With r²SCAN, we obtain for Ta4NbRh [Cmmm] (remark: metallic, and in good metals electrons carry most of the heat) an electronic contribution to the thermal conductivity at 300 K (Wiedemann–Franz law) of 57 W/m·K, a bulk-to-shear modulus ratio of 2.44, a compressional wave velocity of 4.79 km s⁻¹, a speed of sound (transverse waves) of 2.46 km s⁻¹, an average speed of sound of 2.76 km s⁻¹, a Debye characteristic temperature of 319 K and a minimum lattice thermal conductivity of 0.81 W/m·K.
Calculations on Sr2Rh4InGa3 [P-4m2] with r²SCAN yield an average volume per atom of 20 Å³/atom.
Calculations on ScZrAgIn [F-43m] with r²SCAN yield an interband imaginary permittivity ε″ at 3 eV of 9.8 and an interband imaginary permittivity ε″ at 5 eV of 6.9.
With r2SCAN+U shifted to the HSE06 gap, we obtain for Cs2LiMnO4 [Cmc2_1] a direct absorption onset at α = 1 μm⁻¹ of 3.77 eV, a calculated optical absorption onset relative to E_g of 0.08 eV, a direct absorption onset at α = 10 μm⁻¹ of 3.89 eV, a direct absorption coefficient at 589 nm of 0.00 per μm and an ideal solar cell efficiency for a 0.5 μm thick absorber with direct absorption only of 0.3 %.